Calculated properties

r2SCAN+U gives CaMg6NiO8 [P4/mmm] (remark: without LO-TO splitting) a top zone-centre optical mode of 646 cm⁻¹.
DFT (r2SCAN) gives hexagonal elpasolite Cs₂NaGaF₆ (for T = 300 K) a percentage ratio of third-order to harmonic forces under classical thermal sampling of 25, a four-phonon scattering as a percentage of all scattering of heat-carrying phonons of 13 and a Wigner coherence term as a percentage of total κL of 17.
r2SCAN + spin-orbit coupling predicts that Rb₂Hg₂PdCl₈ [C2/m, monoclinic] (remark: The holes are so heavy that they may hop rather than move in bands, which the calculation assumes) has an intrinsic carrier concentration ni at T = 900 K of 1e+16 cm^-3.
DFT (r2SCAN) gives Cu₂ZnO₄ [I4₁/a, tetragonal] a phonon cutoff frequency of 672 cm⁻¹, a maximum longitudinal phonon frequency at the Gamma point of 663 cm⁻¹, a ⟨ωph⟩ of 360 cm⁻¹, a first-moment Debye temperature of 690 K, a largest gap in the phonon spectrum of 118 cm⁻¹ and a zero-point energy (ZPE) of 66.9 meV atom⁻¹.
HSE06 + spin-orbit coupling predicts that hole-type charge carriers in Bi₂Ge₂S₅ [P3̄m1, trigonal] has a thermopower S with 1e+18 carriers/cm³ at 900 K of 120 uV/K, a thermopower S with 1e+19 carriers/cm³ at 900 K of 429 uV/K, a thermopower S with 1e+20 carriers/cm³ at 900 K of 316 uV/K and a thermopower S with 1e+21 carriers/cm³ at 900 K of 131 uV/K.
r2SCAN+U gives hexagonal TlNiF₃ [P6₃/mmc, hexagonal] (for T = 300 K) a lattice thermal conductivity (kL) of 1.6 W/(m K), an isotopically pure κph of 1.6 W/(m K), a lattice thermal conductivity of a polycrystal with 100 nm grains of 1.3 W/(m K), a thermal diffusivity of the lattice of 0.60 mm²/s, a constant-volume heat capacity of 2.63 MJ/(m³ K) and a heat-capacity-weighted mean anharmonic linewidth relative to frequency (%) of 4.1.
r2SCAN + spin-orbit coupling gives Ag₃AsSe₄ [I4̄2m, tetragonal] (remark: The undoped crystal's own electrons and holes change the coefficient by 10 μV/K or more up to 10¹⁹ per cm³ at 300 K, up to 10²⁰ at 600 K and up to 10²⁰ at 900 K, and the second set's often at heavier doping and lower temperature too. Those values, of which some even have their sign reversed, hang on the gap, and on giving electrons and holes the same relaxation time. r2SCAN usually makes a gap too narrow. HSE06 gives these bands a gap of 0.56 eV) an intrinsic thermopower at room temperature of -64 uV/K, an intrinsic thermopower at 600 K of -56 uV/K and an intrinsic thermopower at 900 K of -46 uV/K.
DFT (r2SCAN) gives Ba₂MgO₃ [C2/c, monoclinic] a highest polar LO phonon frequency of 682 cm⁻¹.
DFT (r2SCAN) gives RbCr₃S₃ [P6₃/m, hexagonal] (for T = 300 K) a single-grain lattice thermal conductivity κl (a axis, 100 nm grain) of 0.49 W/(m K), a lattice thermal conductivity κL of an individual 100 nm crystallite along the b axis of 0.49 W/(m K) and a lattice thermal conductivity along the c axis within a single 100 nm grain of 6.9 W/(m K).
DFT (r2SCAN) gives the 3d core orbital of strontium in SrNb₂V₂O₁₁ [Cm, monoclinic] (reference: strontium, in space group 225) a VBM-referenced binding energy (BE) of 131.34 eV, a core-level ΔEb of -2.86 eV, an initial-state component of the XPS chemical shift of -4.67 eV and a final-state relaxation component of ΔBE of 1.81 eV.
DFT (r2SCAN) gives BaCuSn₂ [Cmcm, orthorhombic] a resistivity ρ at 300 K of 32 micro-ohm cm.
DFT (r2SCAN) gives Zr₂V₃Ru [P6₃/mmc, hexagonal] a phonon cutoff frequency of 322 cm⁻¹, a ⟨ωph⟩ of 188 cm⁻¹, a first-moment Debye temperature of 361 K, a largest gap in the phonon spectrum of 8 cm⁻¹, a zero-point energy (ZPE) of 35.0 meV atom⁻¹ and a specific heat cv at 298 K of 0.319 kJ/(kg K).